First-principles data

MoPt₂, slab model of the (001) surface, ca. 12 Å thick, outermost platinum exchanged for palladium
functional: PBEsol
work function: 5.18 eV

Rh₃Te₂ (#63), (100) surface plane, thickness t = 7.4 Å
functional: PBE
work function: 4.46 eV

HfZrSi2 (Pmn21), (100) surface, 7.5 Å film
functional: PW91
work function: 3.36 eV

Fe₂CoO₃ (#139), (001) surface plane, thickness t = 12.6 Å
functional: PBE
work function: 3.75 eV

W₂Mo (#69), (010) surface plane, thickness t = 4.5 Å
functional: PBEsol
work function: 4.59 eV

Cu2TlSe2 (I4/mmm), (100) surface, 5.7 Å film
functional: PBE
work function: 5.03 eV

SnGeSb₄Se₄Te₄ (#8), atomically thin sheet, 2-layer-thick film
functional: LDA
remark: doubtful
work function: 5.03 eV

ordered Zr₀.₅Ti₀.₅Si (#31), (100) surface plane, thickness t = 5.6 Å
functional: PBEsol
work function: 3.96 eV

Zn₃Si₂GeS₉, atomically thin sheet
functional: PBEsol
remark: doubtful
work function: 6.60 eV

LiIn (#221), (110) surface plane, thickness t = 9.4 Å
functional: r2SCAN+D4
work function: 3.45 eV

Ta₃Ti (#225), (110) surface plane, thickness t = 9.3 Å
functional: PBE
work function: 4.67 eV

zirconium diarsenide (ZrAs₂) (#62), (001) surface plane, thickness t = 4.5 Å
functional: PBEsol
work function: 4.86 eV

PdAu₄ (#12), (001) surface plane, thickness t = 12.0 Å
functional: PBEsol
work function: 5.17 eV

B2 ScCu (#221), (110) surface plane, thickness t = 4.6 Å
functional: PBE
work function: 3.47 eV

LaB6 (Pm-3m), (110) surface, 11.7 Å film
functional: PBE
work function: 4.96 eV
experiment: work function = 2.5 eV (single crystal, (110) face)

HfTiSi2 (Pmc21), (010) surface, 15.3 Å film
functional: PBEsol
work function: 3.98 eV